Calculated properties

We ran DFT-PBEsol on a (0001)-oriented Sn2Te3 surface [R-3m] and found that its work function is 4.87 eV.
We ran DFT (r2SCAN) on a (0001)-oriented ScMg2 surface [P-3m1] and found that its work function is 3.96 eV.
We ran DFT (r2SCAN) on a (0001)-oriented surface of CuS (cupric sulfide) [R-3m] and found that its work function is 3.86 eV.
We ran DFT (r2SCAN) on a (211)-oriented Mo5SiAs2 surface [I4/mcm] and found that its work function is 4.20 eV.